First-principles data

formula  space group  method  formation energy from the elements [eV per atom]
Sc2AsTe  R-3m  r²SCAN+rVV10  -1.53
orthorhombic Sn2Cs2O3  Pnma, #62  r²SCAN+rVV10  -1.63
monoclinic SnBa2Te3  C2/c, #15  r²SCAN+rVV10  -1.45
Sr3In8Sn3  Immm  r²SCAN+rVV10  -0.40
YMoF6  R-3  r²SCAN+U  -3.60
orthorhombic AuLaO3  Pbcm, #57  HSE06  -1.91
orthorhombic Mo5V6Ti  Cmmm, #65  r²SCAN+rVV10  -0.10
BaCeN2  P63/mmc  r²SCAN+rVV10  -1.34
orthorhombic Ir2YB2  Fddd, #70  r2SCAN  -0.84
tetragonal UCuBa2O6  I4/m, #87  r2SCAN  -2.83
trigonal Pb2GeTeSe2  P3m1, #156  r²SCAN+rVV10  -0.43
ScNbP  Pnma  r2SCAN  -1.16